DFT results

When bond cleavage in Al(CH3)2Cl* yielding Al(CH3)2* and Cl* on the Al/Ni-terminated (110) facet of NiAl decorated with Ni adatoms at 22.4 nm⁻² (slab cell with a surface area of 0.94 nm²) is calculated with harmonic transition-state theory on rev-vdW-DF2 (remark: this method missed its lab check on clean surfaces' barriers; an adsorbed state may be short-lived; the surface itself rearranges; the layer rearranges into a lower form than its reference; the layer rearranges into a higher form than its reference, and a lower one may exist), the base-10 logarithm of the per-site reverse rate constant in s⁻¹ at 300 °C and unit coverages is 9.5.

We ran rev-vdW-DF2//r2SCAN+rVV10 on the reaction Si2H6(g) → Si2H5* + H* (dissociative adsorption; Si2H5 goes to the Ge atom and H to the Si atom) at the two atoms of one dimer (bare Si and bare Ge) on clean Si0.5Ge0.5(001)-2×1, strained to the lattice of Si (−2.0%) (2.36 nm² cell) (remark: r2SCAN+rVV10 missed its lab check on barriers; one random arrangement of the alloy) and found that its E_a (relative to the adsorbed state) is 0.33 eV, its TS energy vs. separated reactants is -0.23 eV, its reverse reaction barrier is 1.58 eV and its overall energy barrier (largest rise from any state to a later one) is 0.33 eV.

We ran DFT-r2SCAN on an In atom (bonded to 5 O; to 6 O without the defect; 2.45 Å from the defect) at an O vacancy holding one H (charge +1; as H on metal; the missing O was bonded to 4 In; nearest metals In at 2.1 Å, In at 2.1 Å, In at 2.5 Å, In at 2.9 Å and Zn at 3.7 Å) in amorphous mixed oxide of indium, gallium and zinc in the atomic proportions 10:1:1 (remark: such values missed their lab check, which had only other elements; a learned potential made the glass) and found that its ¹¹⁵In C_Q is 313 MHz and its electric field gradient asymmetry parameter is 0.67.

We ran ωB97M-V//ωB97X-D3(BJ) on the gas-phase dissociative electron attachment e⁻ + BCl2(hmds) → BCl2⁻ + hmds (hmds: bis(trimethylsilyl)amido) (remark: not checked against measurements) and found that its thermochemical threshold at 0 K is 4.30 eV.

We ran optB88-vdW//rev-vdW-DF2 on the reaction Me-amd* → CH3NC(CH3)NCH2* + H* on Sc/Si-terminated ScSi(010) (axes c < a < b) (Me-amd: N,N'-dimethylacetamidinate) (remark: not checked against measurements) and found that its ΔE_rxn (species adsorbed separately) is 0.40 eV.

When the homogeneous gas-phase protolytic reaction between RhCl3 and HBr producing RhBrCl2 and HCl is calculated with ωB97X-D3(BJ), the newly formed H–Cl bond distance in product 2 is 1.28 Å and the H–Cl Mayer bond order in the second product (new bond) is 0.99.

We ran rev-vdW-DF2 on the reaction MoO(acac)2(OH)* → MoO2(acac)2* + H* on Mo(321) (acac: acetylacetonate) (remark: this method puts whole depositions too far uphill) and found that its ΔE_rxn (species adsorbed separately) is -0.25 eV.

When an Os_Ge center in tetragonal germania (charge 0, spin 1, about D2h symmetry, nucleus: Ge with 6 O at 1.88 to 1.91 Å, 3.44 Å from the atom with the most spin, mean of 4 alike) is calculated with PBEsol on HSE06 geometries (remark: the isotropic part lacks core polarization), the isotropic hyperfine coupling A_iso of the ⁷³Ge nucleus is 1.44 MHz and the ⁷³Ge axial hyperfine parameter b (defined by A∥ = a + 2b) is -0.03 MHz.